Simulation summary

r²SCAN shifted to the HSE06 gap gives NASICON-type rubidium zirconium phosphate a refractive index at long wavelengths of 1.66, an electronic permittivity of 2.76, a refractive index at 589 nm of 1.68, a birefringence at long wavelengths of 0.023, a birefringence at 589 nm of 0.024 and a Abbe number of 49.

r2SCAN meta-GGA predicts that SrIr3Ga4 [#123] (remark: metallic, and in good metals electrons carry most of the heat) has a bulk over shear modulus of 3.68, a longitudinal sound speed of 4.15 km/s, a transverse sound speed of 1.85 km/s, a mean sound speed of 2.09 km/s, a Debye temperature of 236 K and a minimum lattice thermal conductivity of 0.63 W/(m K).

r²SCAN+U predicts that low-temperature tetragonal (LTT) Nd2NiO4 has a nearest neighbours (Ni–O) of 1.95 Å and a nearest neighbours (Nd–O) of 2.30 Å.

r2SCAN meta-GGA predicts that YFe3Si2 [#194] has a mean Bader basin volume (Y) of 15.6 Å³, a mean Bader basin volume (Fe) of 12.8 Å³ and a mean Bader basin volume (Si) of 17.9 Å³.

r²SCAN shifted to the HSE06 gap predicts that Rb2BiPuO6 [#225] has a refractive index at long wavelengths of 2.58, an electronic permittivity of 6.65, a refractive index at 589 nm of 2.99, an onset of direct absorption at 1 per μm of 2.34 eV, a computed onset above band gap of 0.26 eV and an onset of direct absorption at 10 per μm of 2.80 eV.

r2SCAN meta-GGA predicts that germanium(II) sulfide [#70] has a density of 4.04 g/cm³. As measured, GeS (amorphous) has a density of 3.31 g/cm³ (red-brown form, specific gravity).

r2SCAN meta-GGA gives Sc6MnZn5 [#71] a resistivity times mean free path along worst axis of 18.2 ×10⁻¹⁶ Ω m² and a spin polarisation of current of 51 %.

r2SCAN meta-GGA gives Ti2Ni3Si4 [#64] a resistivity times mean free path along worst axis of 34.8 ×10⁻¹⁶ Ω m².

r²SCAN+rVV10 gives Cs2NaEuCl6 double perovskite an energy above hull of 0.0 meV/atom, a cohesive energy of 3.67 eV/atom and a density of 3.52 g/cm³.

r²SCAN+rVV10 predicts that Sb(SO4)F3 [P212121] has an electron density of states mass of 0.71 m_e, an effective density of conduction states at 300 K of 1.5e+19 per cm³, a distance to the next conduction band of 1.03 eV, a hole mass of 12 m_e, a hole density of states mass of 8.4 m_e and an effective density of valence states at 300 K of 6.1e+20 per cm³.

r2SCAN meta-GGA gives Fe6Ni5Pd [#65] a field gradient Vzz (Pd) of -0.57 ×10²¹ V/m², a field gradient's asymmetry (Pd) of 0.01, a quadrupole coupling size (Pd) of 9.08 MHz and a highest NQR line (Pd) of 2.73 MHz.

r2SCAN meta-GGA predicts that CsLi4NbO5 [P-1] has a hole mass (at 2° from a) of 1.4 m_e and a hole mass (at 10° from the normal to the ac plane) of 18 m_e.